According to TPSS, Al4Sn [I4/m] has an atomic volume of 18.5 Å³ per atom. At the HSE06+D3(BJ) level, Nb3WS8 [C2/m] (remark: without LO-TO splitting) shows a top zone-centre optical mode of 440 cm⁻¹.